Calculated properties

At the r2SCAN ΔSCF on r2SCAN+rVV10 geometries level, an F atom (bonded to B, and to Mo of the surface) of intact adsorbed BF3 on Mo(110), with half a layer of O in threefold hollows (2×1) (coverage 0.89 per nm²) (remark: its lab check passed, but had no case like this) shows a core-level F 1s binding energy (from the Fermi level, calibrated to one measured line) of 685.47 eV. At the PBEsol ΔSCF on r2SCAN+rVV10 geometries level, an F atom (in F4Mo; bonded to Mo; one of 3 alike) of reacted MoF6 (split into F4Mo (on Al and O) and 2 × F (on Al)) on bare α-Al2O3(0001) (coverage 0.73 per nm²) (remark: its lab check passed, but had no case like this; other products may be lower; less sure, as electrons probably drifted into a level that the hole pulls down) shows a core-level F 1s binding energy (from the vacuum level of the adsorbate-free surface, calibrated to one measured line) of 690.06 eV. At the r2SCAN ΔSCF on r2SCAN+rVV10 geometries level, an F atom (in F3W; bonded to W; accepting an H bond from O; one of 3 alike) of the adsorbed product of the step O-H* + (O)2WF4* → (O)3WF3* + HF (earlier: WF6 binds at O-H and loses F as HF, then the grafted group loses F as HF to another O-H) on a-SiO2 with OH coverage of 4.1 nm⁻² (coverage 0.69 per nm²) (remark: its lab check passed, but had no case like this; one small patch, and a learned potential made the glass; the surface is metastable, as it has a lower form; the product may have lower forms) shows a core-level F 1s binding energy (from the vacuum level of the adsorbate-free surface, calibrated to one measured line) of 691.60 eV.